formula  space group  system  functional  mean density of states in a window of roughly ±0.4 eV centred on E_F [states/eV per atom]
HfTi4Se8Te2  P-3m1  neutral H interstitial, 45-atom cell  r2SCAN+SOC  0.389
orthorhombic Al3 Nb4  Cmmm, no. 65  -  DFT-r2SCAN  0.756